DFT results

| Crystal | Method | Remark | log₁₀ of the hole density in cm⁻³ | log10 of the compensating charge concentration in cm⁻³ | log₁₀(solubility/cm⁻³) | Supersaturation in energy terms [eV] |
|---|---|---|---|---|---|---|
| 4H polytype of SiC containing 10^18.9 Al dopant atoms/cm³ after 2000 °C growth in a 10^−1 bar hydrogen ambient with anion share 0.5 followed by annealing at 1200 °C | HSE06 defect energies with PBEsol corrections in mass action | hydrogen from H2 or its compound with the anion, whichever gives it the lower chemical potential | 17.74 | 14.74 | 19.99 | -0.909 |